Simulation summary

Formula	Case	Functional	Remark	Result
amorphous In-Ga mixed oxide with a molar In-to-Ga ratio of 3:1	In atom (bonded to 4 O at 1.98 to 2.12 Å), pristine structure from quench run 2	r²SCAN	such values missed their lab check, which had only other elements; a learned potential made the glass	¹¹⁵In C_Q -331 MHz; asymmetry parameter η of the electric field gradient tensor 0.23
amorphous-phase InGaZnO4	In atom (bonded to 5 O; 3.46 Å from the defect) at interstitial H (charge +1; as a hydroxyl; nearest metals Ga at 2.4 Å, Zn at 2.5 Å, In at 2.7 Å, Ga at 2.8 Å and In at 3.1 Å)	r²SCAN	such values missed their lab check, which had only other elements; a learned potential made the glass	¹¹⁵In C_Q 289 MHz; asymmetry parameter η of the electric field gradient tensor 0.16
amorphous indium gallium zinc oxide with an atomic ratio of In:Ga:Zn = 2:1:1	In atom (bonded to 6 O at 2.10 to 2.32 Å), pristine structure from quench run 6	LAK on r2SCAN geometries	such values missed their lab check, which had only other elements; a learned potential made the glass	¹¹⁵In C_Q 158 MHz
amorphous In-Ga-Zn oxide (In:Ga:Zn = 4:2:3)	In atom (bonded to 5 O; 3.23 Å from the defect) at an O vacancy holding one H (charge +1; as H on metal; the missing O was bonded to 1 In, 1 Ga and 1 Zn; nearest metals Ga at 1.8 Å, In at 2.1 Å, Zn at 2.4 Å, In at 3.2 Å and Zn at 3.3 Å)	LAK on r2SCAN geometries	such values missed their lab check, which had only other elements; a learned potential made the glass; the sign means little, as η is near 1	¹¹⁵In C_Q -132 MHz
amorphous indium gallium zinc oxide with an atomic ratio of In:Ga:Zn = 4:1:1	In atom (bonded to 6 O; 3.94 Å from the defect) at interstitial H (charge -1; as H on metal; nearest metals Zn at 1.7 Å, In at 2.1 Å, Ga at 2.2 Å, In at 3.2 Å and In at 3.7 Å)	LAK on r2SCAN geometries	such values missed their lab check, which had only other elements; a learned potential made the glass; usually not the lowest form at this charge; includes a lasting rearrangement of the glass	¹¹⁵In C_Q 90 MHz
amorphous-phase In2O3	In atom (bonded to 5 O at 2.01 to 2.26 Å), pristine structure from quench run 3	LAK on r2SCAN geometries	such values missed their lab check, which had only other elements; a learned potential made the glass	¹¹⁵In C_Q -242 MHz
amorphous indium gallium zinc oxide with an atomic ratio of In:Ga:Zn = 3:1:1	In atom (with a share of the trapped electrons; neighbours O at 2.08, 2.26, 2.30 and 2.30 Å; nearest metal Zn at 2.89 Å; 1.92 Å from the defect) at an O vacancy (charge 0; the missing O was bonded to 2 In and 1 Zn; nearest metals In at 1.7 Å, Zn at 1.8 Å, In at 1.9 Å, In at 3.3 Å and Zn at 3.3 Å)	r²SCAN	such values missed their lab check, which had only other elements; a learned potential made the glass; it may ionize in a larger cell; includes a lasting rearrangement of the glass	¹¹⁵In C_Q -354 MHz; asymmetry parameter η of the electric field gradient tensor 0.53
amorphous In-Zn mixed oxide with a molar In-to-Zn ratio of 1:3	In atom (bonded to 5 O; to 6 O without the defect; 2.46 Å from the defect) at an O vacancy holding one H (charge -1; as H on metal; the missing O was bonded to 1 In and 3 Zn; nearest metals Zn at 2.0 Å, Zn at 2.1 Å, Zn at 2.4 Å, In at 2.5 Å and Zn at 3.1 Å)	r²SCAN	such values missed their lab check, which had only other elements; a learned potential made the glass; it may ionize in a larger cell; metals trap two of the electrons, and in HSE06 such forms are almost never as stable as charge +1; includes a lasting rearrangement of the glass	¹¹⁵In C_Q 327 MHz; asymmetry parameter η of the electric field gradient tensor 0.23
amorphous In-Ga-Zn oxide (In:Ga:Zn = 3:1:2)	In atom (neighbours O at 2.07, 2.08, 2.16, 2.41 and 2.61 Å; H at 1.92 Å; nearest metal Zn at 3.24 Å; 1.92 Å from the defect) at an O vacancy holding one H (charge +1; as H on metal; the missing O was bonded to 3 In; nearest metals In at 2.0 Å, In at 2.0 Å, In at 2.2 Å, Ga at 3.5 Å and Zn at 3.7 Å)	r²SCAN	such values missed their lab check, which had only other elements; a learned potential made the glass; the sign means little, as η is near 1	¹¹⁵In C_Q -137 MHz; asymmetry parameter η of the electric field gradient tensor 0.90
amorphous indium gallium zinc oxide with an atomic ratio of In:Ga:Zn = 1:1:4	In atom (bonded to 6 O; 3.34 Å from the defect) at interstitial H (charge -1; as H on metal; nearest metals Zn at 1.6 Å, Zn at 1.8 Å, In at 2.9 Å, Zn at 3.0 Å and In at 3.3 Å)	LAK on r2SCAN geometries	such values missed their lab check, which had only other elements; a learned potential made the glass; usually not the lowest form at this charge; the sign means little, as η is near 1	¹¹⁵In C_Q 267 MHz
amorphous indium gallium zinc oxide with an atomic ratio of In:Ga:Zn = 2:2:1	In atom (bonded to 6 O at 2.12 to 2.63 Å), pristine structure from quench run 4	r²SCAN	such values missed their lab check, which had only other elements; a learned potential made the glass	¹¹⁵In C_Q 286 MHz; asymmetry parameter η of the electric field gradient tensor 0.41
amorphous In-Zn mixed oxide with a molar In-to-Zn ratio of 5:1	In atom (bonded to 5 O and 1 H; to 6 O without the defect; 1.84 Å from the defect) at an O vacancy holding two H (charge 0; as two H on metals; the missing O was bonded to 4 In and 1 Zn; nearest metals Zn at 1.7 Å, In at 2.4 Å, In at 2.6 Å, In at 2.7 Å and In at 2.7 Å)	LAK on r2SCAN geometries	such values missed their lab check, which had only other elements; a learned potential made the glass	¹¹⁵In C_Q -354 MHz
amorphous In-Ga mixed oxide with a molar In-to-Ga ratio of 1:1	In atom (bonded to 5 O at 2.04 to 2.32 Å), pristine structure from quench run 2	HSE06 on r2SCAN geometries	such values missed their lab check, which had only other elements; a learned potential made the glass; the sign means little, as η is near 1	¹¹⁵In C_Q -276 MHz
amorphous In-Ga-Zn oxide (In:Ga:Zn = 10:1:1)	In atom (bonded to 5 O and 1 H; to 6 O without the defect; 2.19 Å from the defect) at interstitial H (charge -1; as H on metal; nearest metals In at 1.9 Å, In at 2.2 Å, In at 2.6 Å, In at 3.2 Å and In at 3.3 Å)	LAK on r2SCAN geometries	such values missed their lab check, which had only other elements; a learned potential made the glass; usually not the lowest form at this charge	¹¹⁵In C_Q -253 MHz
amorphous In-Zn oxide (In:Zn = 1:1)	In atom (with a share of the trapped electrons; neighbours O at 2.16, 2.17 and 2.17 Å; nearest metal In at 2.93 Å; 3.91 Å from the defect) at interstitial H (charge -1; as a hydroxyl; nearest metals Zn at 2.5 Å, Zn at 2.5 Å, Zn at 2.6 Å, In at 2.6 Å and In at 2.6 Å)	r²SCAN	such values missed their lab check, which had only other elements; a learned potential made the glass; metals trap two of the electrons, and in HSE06 such forms are almost never as stable as charge +1	¹¹⁵In C_Q -343 MHz; asymmetry parameter η of the electric field gradient tensor 0.21